When K<sub>3</sub>Sc<sub>3</sub>PaS<sub>8</sub> (space group R-3m) is calculated with r2SCAN+rVV10, the spontaneous magnetization is 0.031 T.
When Ba<sub>6</sub>PS<sub>3</sub>Cl<sub>2</sub> (space group C2/m) is calculated with r2SCAN+rVV10, the nearest-neighbour bond length d(Ba–S) is 3.13 Å, the nearest-neighbour bond length d(Ba–P) is 3.17 Å and the nearest-neighbour bond length d(Ba–Cl) is 3.27 Å.